the reaction SiHCl3* → SiHCl2* + Cl* on Co/Si-terminated CoSi(100) precovered with 20.5 Co per nm², 1.17 nm² cell / harmonic transition-state theory on rev-vdW-DF2 (remark: this method missed its lab check on clean surfaces' barriers; it may split as it lands; further bonds break past the saddle) / lg(k_fwd/s⁻¹) at 200 °C: 10.1 / lg(k_fwd/s⁻¹) at 300 °C: 10.6 / lg(k_fwd/s⁻¹) at 400 °C: 10.8
(Zn, La) co-substituted perovskite BaTiO3 (1 Zn on Ti sites and 2 La on Ba sites per 8 formula units), lowest-energy config. found, stress = 0, SG Cm, pseudocubic a ≤ b ≤ c / r2SCAN+rVV10 (remark: not checked against measurements) / length of lattice vector a: 3.961 Å / unit-cell dimension b: 3.997 Å / lattice constant c: 3.997 Å / volume per formula unit: 63.27 Å³ / average M–X–M angle between connected octahedra: 172.7 degrees / maximum deviation from 90° of the angles between lattice vectors: 0.3 degrees
Pr-doped tetragonal (P42/nmc) Hf0.5Zr0.5O2 with Pr on 6.25% of cation sites and compensating vacancies on 1.56% of O sites, zero external stress, random alloy modelled by one Hf15Zr15Pr2O63 SQS / r2SCAN+rVV10 (remark: not checked against measurements; the tetragonal cell is distorted, and is tetragonal only on average) / arithmetic mean of the Voigt and Reuss bulk moduli: 195 GPa / VRH shear modulus: 57 GPa
atomic H adsorbed on Ru(10-15) precovered with 1.2 dmpd per nm², 1.69 nm² cell, dmpd: 2,4-dimethylpentadienyl / rev-vdW-DF2 / net Bader charge of the adsorbate: -0.29 e / ΔΦ (after minus before adsorption): 0.04 eV / maximum harmonic vibrational wavenumber of the adsorbate: 1296 cm^-1
Ga2O3 with an amorphous structure, O atom (bonded to 3 Ga; 1.97 Å from the defect) at an O vacancy with one H 3.0 Å away (charge -1; as H on metal; the missing O was bonded to 3 Ga; the metals nearest to the vacant site are Ga at 1.0 Å, Ga at 1.8 Å, Ga at 2.5 Å, Ga at 3.0 Å and Ga at 3.2 Å) / r²SCAN (remark: not checked against measurements; a learned potential made the glass; metals trap two of the electrons; includes a lasting rearrangement of the glass; without the cell's charged background, about 0.2 eV higher per unit of positive charge; with the core hole its sign may differ) / ΔEB(O 1s, initial state) with respect to the pristine-film O average: -0.24 eV / initial-state oxygen 1s core-electron binding energy minus that of the same atom without the defect: 0.43 eV
HfZrO4 in Pc, V_O-V_Zr complex, 1Hf+2Zr-coordinated O site (mean 2.11 Å), net spin polarization 0 μB in the -2 charge state and 1 μB in the -3 charge state / HISS (remark: such values missed their lab check) / vertical absorption energy for exciting an electron from the defect at charge -3 to the conduction band: 2.07 eV
Bi at an Ti site in a-Ti35Al15N50, averaged over sites / r²SCAN (remark: a learned potential made the glass) / electrons lost by Bi according to Bader charge analysis: 0.46 e / VB(Bi): 23.6 Å³ / m_Bi: 0 μB / distance between Bi and the closest atom: 2.25 Å
SiO2 on GaN(1-100), Ga atom (bonded to 3 N at 1.87 to 1.89 Å; 0.0 Å from the defect's centre; 1.0 Å into the GaN from the interface) at a Ga dangling bond (backed by three N) (charge +1; 1.0 Å into the GaN from the interface) in a stack / PBEsol ΔSCF on HSE06 geometries (remark: atoms' shifts narrowly missed their lab check; one small model of the interface) / Ga 2p binding energy shift referenced to the average in the interior of defect-free GaN: 1.53 eV / initial-state component of the Ga 2p binding-energy shift, referenced to the average peak position inside the pristine GaN: 1.55 eV / Ga 2p core-level shift due to final-state screening, measured from the interior average of the GaN with the defect absent: -0.02 eV
H3PO4-assisted hydrolysis of the Si–Si bond in the silicon cluster model Si(OH)3-SiH3 in aqueous solution, associative pathway, 3 additional explicit waters, etchant concentration 1 mol/L / ωB97M-V/SMD//B3LYP-D4 (remark: this method missed its lab check) / ΔG(separated reactants → intermediate adduct) at 25 °C: 66.0 kJ mol⁻¹
gas-phase dissociative electron attachment e⁻ + NbPhCl4 → NbCl4 + Ph⁻ / PBE0-D3(BJ)//ωB97X-D3(BJ) (remark: not checked against measurements) / reaction threshold energy from thermochemistry at 0 K: 1.16 eV
gaseous CHF2Cl, name: chlorodifluoromethane / G0W0@ωB97X-D3(BJ)//ωB97X-D3(BJ) / binding energy of occupied level 1, counted from the highest, with levels of like energy grouped: 12.6 eV / binding energy of occupied level 2, counted from the highest, with levels of like energy grouped: 12.7 eV / binding energy of occupied level 3, counted from the highest, with levels of like energy grouped: 14.1 eV / binding energy of occupied level 4, counted from the highest, with levels of like energy grouped: 15.8 eV / binding energy of occupied level 5, counted from the highest, with levels of like energy grouped: 16.1 eV / binding energy of occupied level 6, counted from the highest, with levels of like energy grouped: 16.5 eV
Nb_Ge-doped rutile-type GeO2 (P42/mnm) at 6.25% Ge-site occupancy (2.2×10^21 cm^-3), periodically doped with neutral impurities, r2SCAN cell parameters from before doping, excluding SOC / HSE06 on r2SCAN geometries (remark: not checked against measurements) / band center of the lowest majority-spin Nb d-derived CB state above the valence-band maximum: 5.26 eV / bottom edge of the lowest Nb d level (majority spin) in the CB relative to the VBM: 5.19 eV / top of the lowest Nb d level for majority spin inside the conduction band, VBM-referenced: 5.33 eV / occupation of the lowest conduction-band Nb d level in the majority spin channel: 0.0 % / Nb weight of the lowest majority-spin Nb d level in the conduction band: 71 %
gas-phase dissociative ionization e⁻ + Ti(NMe2)(OH)3 → Ti(OH)3 + NMe2⁺ (rearranged) + 2 e⁻ / PBE0-D3(BJ)//ωB97X-D3(BJ) (remark: not checked against measurements) / reaction threshold energy from thermochemistry at 0 K: 8.81 eV
clean rutile TiO2(110) slab, ordered monolayer of the thiol C2H6S (R-SH → RS* + H*, R = ethyl, H* on a surface anion), coverage 3.49 molecules nm⁻², 2 per surface cell / rev-vdW-DF2 (remark: this kind of calculation missed its lab check; sensitive to the slab's thickness; protons moved, so the layer isn't quite the equation's product) / z_max(molecules) − z_max(uncoated surface), excluding H atoms: 3.0 Å
Ni2Al3 in P-3m1, cleavage along the (10-10) plane, D513 structure, cut between atomic planes 1.16 Å apart, with Al outermost on one side and Ni and Al on the other, reconstructed in a cell of 6.30 × 6.30 Å at 101° / r2SCAN+rVV10 on r2SCAN geometries (remark: not checked against measurements) / Griffith work of fracture after relaxation (both fracture surfaces together, lowest-energy structure identified by r2SCAN): 4.23 J m⁻²
α-cristobalite SiO2(101) slab bearing 4.9 single silanols (≡Si-OH) per square nanometer of surface, band of the O-H stretch of hydrogen-bonded OH bonded to Si (one mode per cell) at the reacting site before the step Hf-O-H* + Zr(NMe2)4 → Hf-O-Zr(NMe2)3* + HNMe2 (earlier: HfCl4 binds at O-H and loses Cl as HCl, then H2O replaces the grafted group's Cl with OH, releasing HCl (three times)), 1.6 nm² supercell / rev-vdW-DF2 / average bond length for the stretching mode: 0.994 Å